First-principles data

bare Cu(111) versus amorphous HfO2 with 6.7 OH per nm², initial uptake of dicarbonyl(cyclopentadienyl)cobalt with no inhibitor, precursor at 10 Pa by transition-state theory on optB88-vdW//r²SCAN+rVV10 (no better than guessing on published processes) (remark: r2SCAN+rVV10 missed its lab check on sticking probabilities; first steps on ideal surfaces, not a film's selectivity; one patch of a glass that a learned potential made; the limits are for a further step that takes 1 s or no time; this approach missed its lab check on selectivity; uptake on Cu(111) may be too high; uptake on HfO2 is rough) => lower bound on log10 of the ratio of uptake rates, Cu(111) to HfO₂, at 150 °C 7.3, lower bound on log10 of the ratio of uptake rates, Cu(111) to HfO₂, at 250 °C 3.5, lower bound on log10 of the ratio of uptake rates, Cu(111) to HfO₂, at 350 °C 2.5, upper bound for the uptake rate on Cu(111) relative to that on HfO₂, as log10, at 150 °C 12.3, upper bound for the uptake rate on Cu(111) relative to that on HfO₂, as log10, at 250 °C 10.8, upper bound for the uptake rate on Cu(111) relative to that on HfO₂, as log10, at 350 °C 9.6